| Crystal | Symmetry | System | Method | Remark | Result |
|---|---|---|---|---|---|
| isomerization of the cyclic adsorbate cyclo[C(C)CCHCHCH]* to ring-opened CCHCHCHCC* on Ir(111) | - | - | r2SCAN+rVV10//rev-vdW-DF2 | not checked against measurements | reaction energy at infinite separation of the adsorbed species -0.30 eV |
| OH-terminated amorphous HfO₂ (6.7 OH nm⁻²) | - | MoO2Br2 adsorbed, in-plane cell area 1.19 nm² | transition-state theory on rev-vdW-DF2//r2SCAN+rVV10 | not checked against measurements; one patch of a glass that a learned potential made | Arrhenius Ea for molecular desorption at 250 °C 1.44 eV; log10(k_des/s⁻¹) for molecular desorption at 150 °C 1.2; log10(k_des/s⁻¹) for molecular desorption at 250 °C 4.5; log10(k_des/s⁻¹) for molecular desorption at 350 °C 6.7; log10(k_des/s⁻¹) for molecular desorption at 450 °C 8.3 |
| H-passivated Si(001)-2×1 | - | band of the rock of BH2 bonded to Ge and Si (mixed with the bend of SiH bonded to three Si; one mode per cell) at the reacting site after the step BH3(g) + H* → BH2* + H2(g) (at a surface Ge atom next to Si), 2.4 nm² per periodic cell | r2SCAN+rVV10 | the product may have lower forms | harmonic frequency ω 604 cm⁻¹; vibrational wavenumber in the harmonic approximation with hydrogen exchanged for deuterium 474 cm⁻¹ |
| t-phase (P42/nmc) ZrO₂ with Sn dopants on 3.12% of cation sites and non-charge-compensating vacancies on 1.56% of O sites | - | zero external stress, random alloy modelled by one Zr₃₁SnO₆₃ SQS | r2SCAN meta-GGA | not checked against measurements | ⟨ε∞⟩ 5.15 |
| Si-N bond scission by aqueous H₃PO₄ in SiF₃-NHSiH₃ (a model cluster for Si3N4) | - | 3 additional explicit water molecules, 1 M etchant, associative mechanism | r2SCAN-D4/SMD//B3LYP-D4 | this method missed its lab check | Gibbs free energy change for forming the third intermediate (adduct) from the isolated reactants at 25 °C -38.3 kJ mol⁻¹; Gibbs energy of the fourth transition state relative to the separated reactants (Si-N breaks and 3 H transfers, 25 °C) 0.5 kJ/mol; ΔG(separated reactants → product complex) at 25 °C -50.1 kJ mol⁻¹ |
| gaseous Rh(EtCp)2 | - | name: bis(ethylcyclopentadienyl)rhodium | r2SCAN-D4//ωB97X-D3(BJ) | not checked against measurements | ionization energy without geometry relaxation 4.66 eV; AIE 4.49 eV |
| NH₃ adsorbed on the (101̄2) facet of TaSi₂ with Si as the terminating layer | - | - | r2SCAN+rVV10//rev-vdW-DF2 | the same calculation in rev-vdW-DF2 missed its lab check on binding energies | free energy of adsorption with harmonic vibrational contributions at 200 °C and 10 Pa 0.22 eV; free energy of adsorption with harmonic vibrational contributions at 300 °C and 10 Pa 0.45 eV; free energy of adsorption with harmonic vibrational contributions at 400 °C and 10 Pa 0.68 eV |
| PdBe5 | F-43m | r2SCAN structure | GGA-PBEsol | - | ρ₀λ product (constant mean free path approximation) 26.0 ×10⁻¹⁶ Ω m² |
| bare Ge(100) in the p(2×2) buckled-dimer reconstruction | - | Mo atom (in ClMoO2; bonded to 2 O and Cl, and to 2 Ge of the surface) of the adsorbed product of the step MoO2Cl2 → MoO2Cl* + Cl*, at a coverage of 0.78/nm² | r2SCAN+rVV10 | the product may have lower forms | d_min(Mo–O) 1.68 Å; longest Mo–O bond 1.84 Å; bond length d(Mo-Cl) 2.26 Å; minimum adsorbate–substrate bond length d(Mo–Ge) 2.54 Å; longest Mo–Ge bond length to the surface 2.82 Å; height relative to the topmost heavy atom of the surface before adsorption 0.9 Å |
| isolated Na atom dissolved in low-density a-SiO₂ | - | EF = (E_VBM + E_CBM)/2 | r2SCAN meta-GGA | not checked against measurements; the glass is a bond-switching model | lowest-energy charge state 1 e |
| Ta3S2 | Aem2 | r2SCAN structure, axes c < a < b | GGA-PBEsol | its Fermi surface is small, so slight doping could change this greatly | ballistic-limit conductance per cross-sectional area, current crossing the (111) plane 0.0399 ×10¹⁵ S/m² |
| reaction Mo((CH3)3CN)2(N(CH3)2)2(NH)* + H* → Mo((CH3)3CN)2(N(CH3)2)(NH)* + HN(CH3)2* on Mo/N-terminated β-Mo2N(001) | - | - | optB88-vdW//rev-vdW-DF2 | the same calculation in rev-vdW-DF2 missed its lab check | Ea relative to separately adsorbed reactants 1.64 eV |
| Si dangling bond with two Ge back bonds and one Si back bond near the interface between a HfO₂/SiO₂ stack and Si₀.₇₅Ge₀.₂₅(001) strained to the Si lattice constant | - | 0.6 Å into the Si0.75Ge0.25 from interface 4, the lower (001) face of Si0.75Ge0.25 against SiO2, total charge 0, reaction: Si-H + NH3 → Si-NH2 + H2 | HISS | one path at one site in one model; the bonds that change differ from those named; an end point may not be fully relaxed; not checked against measurements | IS energy vs. isolated neutral passivated site + NH₃(g) 0.79 eV |
| corundum (Al₂O₃) | - | As_Al, neutral charge state, defect density 1×10²⁰ cm⁻³ | r2SCAN + T-matrix and Boltzmann transport | this method missed its lab check | ⟨τph-def⁻¹⟩ at 2 THz 0.80 ns⁻¹; ⟨τph-def⁻¹⟩ at 3 THz 6.1 ns⁻¹; ⟨τph-def⁻¹⟩ at 4 THz 52 ns⁻¹; ⟨τph-def⁻¹⟩ at 6 THz 160 ns⁻¹; ⟨τph-def⁻¹⟩ at 8 THz 150 ns⁻¹; ⟨τph-def⁻¹⟩ at 12 THz 140 ns⁻¹ |
| CrB-type ZrSi | - | - | r2SCAN + spin-orbit coupling | not checked against measurements | square of the intraband plasma energy along the a axis 11.1 eV²; ħ²ω_p² (Drude, E ∥ b) 12.5 eV²; ħ²ω_p² (Drude, E ∥ c) 15.5 eV² |
| CH₃CCHCCH₂ adsorbed on CoSi₂(110) exposing both Co and Si atoms | - | - | r2SCAN+rVV10//rev-vdW-DF2 | the same calculation in rev-vdW-DF2 missed its lab check | formation energy relative to CH₄(g) and H₂(g) 4.35 eV |